Simulation summary

- K2GaH5 [P4/mmm, tetragonal]: LDA (VWN) calculated minimum direct band gap 1.196 eV
- ZrIrSb [F-43m, cubic], biaxial ε_∥ = -2.4%, (001) plane: PET-OMat-S+D3(BJ) (machine-learned potential) E_strain 19.93 meV per atom, mean in-plane stress σ_∥ (positive = tensile) -6.660 GPa